Crystal, Space group, Case, Theory, Result
Ba2Ag2Sn intermetallic, "C2/c, monoclinic", -, DFT-PBEsol, G_H 17.59 GPa; Young's modulus E in the Hill approximation 46.01 GPa; VRH Poisson's ratio 0.308; v_L (polycrystal) 3.036 km s⁻¹; transverse elastic wave velocity in the polycrystal 1.599 km s⁻¹; Θ_D (elastic) 172.5 K
ordered SnS0.5Te0.5, "Pmc21, orthorhombic", "(010) surface, d_slab = 4.6 Å", DFT-PBEsol, ionization potential (IP) 5.24 eV
actinium oxide, "P-3m1, trigonal", "N_O (6-fold site), 1 of 27 replaced", r2SCAN+D3(BJ)-ATM, energy of substitution 5.27 eV
Zr4AsN2S, P-6m2, "neutral S interstitial, 32-atom cell", BEEF-vdW, N(E) within ~0.4 eV of E_F 0.396 states/eV per atom